Simulation summary

YHfAg6 (Pmm2) | DFT-r2SCAN | nearest neighbours (Ag–Ag): 2.84 Å | nearest neighbours (Hf–Ag): 2.90 Å | nearest neighbours (Y–Ag): 2.99 Å
AgGa5Te8 (P-42m) | r2SCAN+rVV10 | electron effective mass: 0.25 m_e
AgFPbS (No. 129) | DFT-r2SCAN | electron density of states mass: 0.92 m_e | effective density of conduction states at 300 K: 2.2e+19 per cm³ | distance to the next conduction band: 0.72 eV | hole mass: 0.87 m_e | hole density of states mass: 4.2 m_e | effective density of valence states at 300 K: 2.2e+20 per cm³
GaLa$_{2}$P$_{3}$Pd$_{4}$ (No. 115) | DFT-r2SCAN | reflectance (450 nm): 41 % | reflectance (550 nm): 38 % | reflectance (633 nm): 48 % | reflectance (650 nm): 50 %
HfSn (No. 198) | DFT-r2SCAN | electrons per atom (filled shells, Hf 5d): 3.1 | band centre from the Fermi level (filled shells, Hf 5d): -1.69 eV | electrons per atom (filled shells, Sn 5s): 1.3 | band centre from the Fermi level (filled shells, Sn 5s): -7.43 eV | electrons per atom (filled shells, Sn 5p): 2.8 | band centre from the Fermi level (filled shells, Sn 5p): -2.61 eV
Al$_{5}$FeRu$_{6}$ (No. 71) | DFT-r2SCAN | electrons per atom (filled shells, Fe 3d): 6.4 | band centre from the Fermi level (filled shells, Fe 3d): -3.43 eV | electrons per atom (filled shells, Ru 4d): 7.6 | band centre from the Fermi level (filled shells, Ru 4d): -2.29 eV | electrons per atom (filled shells, Al 3p): 2.0 | band centre from the Fermi level (filled shells, Al 3p): -3.70 eV
Mn$_{3}$O$_{8}$Ta$_{2}$ (No. 88) | r2SCAN+U | nearest neighbours (Ta–O): 1.93 Å | nearest neighbours (Mn–O): 2.00 Å
TbIr4B4 (P42/n) | DFT-r2SCAN | mean interband ε2 from 800 to 2500 nm: 25
Ge$_{2}$IrPd (No. 26) | DFT-r2SCAN | states at the Fermi level per eV per atom of its element (Ir 5d): 0.18 | states at the Fermi level per eV per atom of its element (Pd 4d): 0.092 | states at the Fermi level per eV per atom of its element (Ge 4s): 0.028 | states at the Fermi level per eV per atom of its element (Ge 4p): 0.13
Rb2KAgCl4 (Cmcm) | DFT-HSE06 | calculated least direct gap: 4.62 eV | calculated band gap with spin-orbit coupling: 4.59 eV
Ca$_{2}$F$_{8}$V (No. 12) | r2SCAN+U | bulk modulus: 75 GPa
F$_{6}$NiZr (No. 225) | r2SCAN+U | largest spin moment within a sphere: 1.77 μB